First-principles data

| Crystal | Space group | System | Functional | Remark | Result |
|---|---|---|---|---|---|
| Mo | Im-3m | C–vacancy complex, C adjacent to 5 Mo | DFT-r2SCAN | - | energy quantum of the softest of the three localised carbon vibrations with the host held fixed 60 meV; ħω_2 of C in the frozen host (ω1 ≤ ω2 ≤ ω3) 71 meV; highest vibrational mode energy ħω of C (host atoms fixed) 71 meV |
| CuAl2 | I4/mcm | C at an interstitial site, most stable position, C coordination: 4 Al | DFT-r2SCAN | - | energy quantum of the softest of the three localised carbon vibrations with the host held fixed 61 meV; ħω_2 of C in the frozen host (ω1 ≤ ω2 ≤ ω3) 61 meV; highest vibrational mode energy ħω of C (host atoms fixed) 87 meV |
| V | Im-3m | C migration by the interstitial mechanism, at the highest saddle for diffusion in three dimensions, C next to 8 V | DFT-r2SCAN | run without spin, though r2SCAN would give the crystal moments | lower C vibrational frequency ħω normal to the jump path in a rigid host lattice 81 meV; vibrational quantum of C for the higher of two modes orthogonal to the reaction coordinate (rigid host) 81 meV |
| TiAl | P4/mmm | C at an interstitial site, ground-state configuration, C adjacent to 2 Al and 4 Ti | DFT-r2SCAN | run without spin, though r2SCAN would give the crystal moments | energy quantum of the softest of the three localised carbon vibrations with the host held fixed 75 meV; ħω_2 of C in the frozen host (ω1 ≤ ω2 ≤ ω3) 78 meV; highest vibrational mode energy ħω of C (host atoms fixed) 78 meV |
| Rh | Fm-3m | C migration by the interstitial mechanism, at the highest saddle for diffusion in three dimensions, C next to 4 Rh | DFT-r2SCAN | - | lower C vibrational frequency ħω normal to the jump path in a rigid host lattice 97 meV; vibrational quantum of C for the higher of two modes orthogonal to the reaction coordinate (rigid host) 97 meV |
| CoAl | Pm-3m | interstitial C, most stable site, C next to 2 Co and 4 Al | DFT-r2SCAN | run without spin, though r2SCAN would give the crystal moments | energy quantum of the softest of the three localised carbon vibrations with the host held fixed 65 meV; ħω_2 of C in the frozen host (ω1 ≤ ω2 ≤ ω3) 65 meV; highest vibrational mode energy ħω of C (host atoms fixed) 129 meV |
| ZrN | Fm-3m | interstitial C, most stable site, C takes a site of N and pushes that atom out, C next to 1 N, host N displaced off the lattice sites | DFT-r2SCAN | - | energy quantum of the softest of the three localised carbon vibrations with the host held fixed 62 meV; ħω_2 of C in the frozen host (ω1 ≤ ω2 ≤ ω3) 62 meV; highest vibrational mode energy ħω of C (host atoms fixed) 99 meV |
| Pt | Fm-3m | C at an interstitial site, most stable position, C coordination: 4 Pt | DFT-r2SCAN | run without spin, though r2SCAN would give the crystal moments | energy quantum of the softest of the three localised carbon vibrations with the host held fixed 85 meV; ħω_2 of C in the frozen host (ω1 ≤ ω2 ≤ ω3) 85 meV; highest vibrational mode energy ħω of C (host atoms fixed) 85 meV |
| Ni2Si | Pnma | V_Ni–C complex, lowest in energy of the symmetry-distinct Ni sites, C coordination: 3 Ni + 3 Si | DFT-r2SCAN | - | energy quantum of the softest of the three localised carbon vibrations with the host held fixed 58 meV; ħω_2 of C in the frozen host (ω1 ≤ ω2 ≤ ω3) 65 meV; highest vibrational mode energy ħω of C (host atoms fixed) 76 meV |
| Ir | Fm-3m | C at an interstitial site, most stable position, C coordination: 6 Ir | DFT-r2SCAN | - | energy quantum of the softest of the three localised carbon vibrations with the host held fixed 74 meV; ħω_2 of C in the frozen host (ω1 ≤ ω2 ≤ ω3) 74 meV; highest vibrational mode energy ħω of C (host atoms fixed) 74 meV |
| OsAl | Pm-3m | V_Os–C complex, C adjacent to 2 Al and 3 Os | DFT-r2SCAN | - | energy quantum of the softest of the three localised carbon vibrations with the host held fixed 59 meV; ħω_2 of C in the frozen host (ω1 ≤ ω2 ≤ ω3) 94 meV; highest vibrational mode energy ħω of C (host atoms fixed) 107 meV |
| CoSi | P2_13 | V_Si–C complex, C adjacent to 7 Co | DFT-r2SCAN | - | energy quantum of the softest of the three localised carbon vibrations with the host held fixed 38 meV; ħω_2 of C in the frozen host (ω1 ≤ ω2 ≤ ω3) 38 meV; highest vibrational mode energy ħω of C (host atoms fixed) 55 meV |
| IrSi | Pnma | V_Si–C complex, C adjacent to 4 Ir | DFT-r2SCAN | - | energy quantum of the softest of the three localised carbon vibrations with the host held fixed 44 meV; ħω_2 of C in the frozen host (ω1 ≤ ω2 ≤ ω3) 60 meV; highest vibrational mode energy ħω of C (host atoms fixed) 79 meV |
| Ti2N | P4_2/mnm | V_N–C complex, C adjacent to 6 Ti | DFT-r2SCAN | - | energy quantum of the softest of the three localised carbon vibrations with the host held fixed 67 meV; ħω_2 of C in the frozen host (ω1 ≤ ω2 ≤ ω3) 78 meV; highest vibrational mode energy ħω of C (host atoms fixed) 81 meV |